Simulation summary

Within WC, ordered InSb₀.₅P₀.₅ [P-4m2] is found to have an excess enthalpy over a mechanical mixture of F-43m InP and F-43m InSb of 48.10 meV per atom.